Computed values

InP, V_{In}–Si_{In} complex, charge -1, C1 symmetry, local vibrational mode: the 6th highest of 7, in a phonon gap / DFT-r2SCAN / angle of the mode eigenvector to a ⟨111⟩ axis at the defect's silicon atom 16 °